Computed values

* InAl₄AsPSb₃ in Cm, No. 8: DFT (PBEsol) ΔHf -0.21 eV atom⁻¹
* tin dioxide in Pnma, No. 62: evGW0@PBEsol calculated Eg 2.50 eV [measured: SnO2 (P42/mnm): band gap 3.5 eV (approximate)]
* YPdBC in P4/nmm, neutral B-on-C antisite, 32-atom cell: EV93 N(E) within ~0.4 eV of EF 0.216 states/eV per atom
* Ge₂Sb₄SeTe₇ in Pm, No. 6, neutral Te-site vacancy (site 6 of 7), 28-atom supercell, referenced to the pure elements: rVV10 energy of formation 1.61 eV
* titanium dichloride in Fmm2, No. 42: MS1 calculated Eg 0.91 eV
* TaV₃Ir₂Co₄ in Amm2, No. 38: SCAN+rVV10 (remark: doubtful: it includes the strain energy of another functional's geometry) ΔHf -0.27 eV atom⁻¹
* NaScIn₂Cl₆ in R3, No. 146, neutral Sc-on-In antisite (site 1 of 2), periodic cell with 30 atoms: TASK (remark: doubtful: the cells may be in different spin or electronic states, so their differences needn't come from the stated change) cell spin magnetic moment 2 Bohr magnetons, maximum local spin moment 0.597 Bohr magnetons
* ThCd₂(112̄0) surface in P6/mmm, No. 191, thickness t = 12.5 Å: HSE06 hybrid DFT (remark: doubtful) N(E) within ~0.2 eV of EF 0.729 states/eV per atom
* Rb₂NaAsF₆ in Fm3̄m, No. 225, Mg-for-Na substitution, 1 out of 4: DFT (PBEsol) (remark: doubtful) cell spin magnetic moment 0.412 Bohr magnetons, maximum local spin moment 0.047 Bohr magnetons
* PaO2 in Fm-3m, Gd substituting for Pa, 1 in 8: HSE06 hybrid DFT (remark: doubtful) substitution energy -3.73 eV
* SrPtAs(112̄0) surface in P6̄m2, No. 187, thickness t = 10.6 Å: MACE-MPA-0 (machine-learned potential) surface energy per unit area 0.89 J/m²
* GaB₄AsP₃Sb in P1, No. 1: PET-OMAD-S (machine-learned potential) longitudinal sound speed in the polycrystalline material 7.337 km s⁻¹, polycrystalline transverse sound velocity 4.448 km s⁻¹, Debye characteristic temperature from elastic data 600.2 K
* V₈GaC₄ in P1̄, No. 2: DFT (PBEsol) N(E) within ~0.4 eV of EF 0.691 states/eV per atom
* Ni4Zn in I4/m: DFT (PBEsol) calculated Eg 0.00 eV
* Ba₃Mg₂Cu₂Sb₄ in P3̄m1, No. 164, neutral Ba-site vacancy (9-fold site), periodic cell with 44 atoms: SCAN+rVV10 (remark: doubtful: the moment doesn't fit the electron count, so bands are partly filled on this k-mesh) cell spin magnetic moment 0.665 Bohr magnetons, maximum local spin moment 0.035 Bohr magnetons
* Sc₂PdCu(110) surface in P4/mmm, No. 123, thickness t = 4.6 Å: r2SCAN+SOC vacuum work function 3.41 eV